DFT results

| crystal | symmetry | case | method | remark | result | experiment |
|---|---|---|---|---|---|---|
| ScBiAl2O6 | P4/mmm, No. 123 | - | LDA | doubtful | directionally averaged hole effective mass (harmonic mean) 0.993 m_0 | - |
| C40 CrSi2 | - | -1.2% uniaxial strain along [0001] | GGA-PBEsol | - | directionally averaged hole effective mass (harmonic mean) 1.050 m_0; E_strained − E_unstrained 2.094 meV per atom; uniaxial tensile stress (negative in compression) -4.885 GPa | unstrained CrSi2 (C40, P6222): hole mass = 5 m_e (density-of-states, approximate) |